formula  symmetry  system  experimental value  method  calculated widest gap in the density of states around E_F [eV]  calculated E_LUMO − E_HOMO [eV]
A-type yttrium oxide  P-3m1, No. 164  H-for-O substitution (6-fold site), 3.7% H-doped  undoped Y2O3 (Ia-3): band gap 5.5 eV  DFT (PBEsol)  4.076  0.000